First-principles data

At the r²SCAN+rVV10 level, a Pca2_1 ZrO₂ (010) slab in vacuum (6 cation layers) (polar axis along c, 1 NH₃ adsorbed on each surface per 27 Å² cell) (remark: not checked against measurements) shows a tensile (+) or compressive (−) surface stress along the cell's 5.08 Å axis of -2.02 N/m, a diagonal component of the surface stress tensor perpendicular to the 5.08 Å lattice vector (tension taken as positive) of 0.79 N/m and an abs. shear surface stress (along the 5.08 Å cell axis) of 0.49 N/m.